Computed values

crystal	functional	remark	adsorption energy at the step's foot, from the free atom (negative if bound) [eV]
Al/Al(111), single adatom at an A-type step with alternating Al and Cu edge atoms	RPBE	the same calculation in r2SCAN+rVV10 missed its lab check on metal adatoms; the added element's arrangement is assumed	-3.019